hydroxylated α-Al$_{2}$O$_{3}$(0001) surface with 15.3 bridging OH groups per nm², surface O atom (bonded to 2 Al, and to Hf of the adsorbate; level with the adsorbate-free surface's top heavy atom; one of 2 alike) beside the adsorbed product of the step O-H* + O-Hf(OH)3* → (O)2Hf(OH)2* + H2O (earlier: HfCl4 binds at O-H and loses Cl as HCl, then H2O replaces the grafted group's Cl with OH, releasing HCl (three times)), coverage = 0.73/nm2 by r2SCAN ΔSCF on r2SCAN+rVV10 geometries (remark: its lab check passed, but had no case like this; the product may have lower forms) → core-level O 1s binding energy (from the vacuum level of the adsorbate-free surface, calibrated to one measured line) 534.08 eV, core-level O 1s binding-energy shift (relative to the substrate's own line) -0.16 eV, initial-state part of the O 1s shift (relative to the substrate's own line) -0.19 eV, final-state (screening) part of the O 1s shift (relative to the substrate's own line) 0.03 eV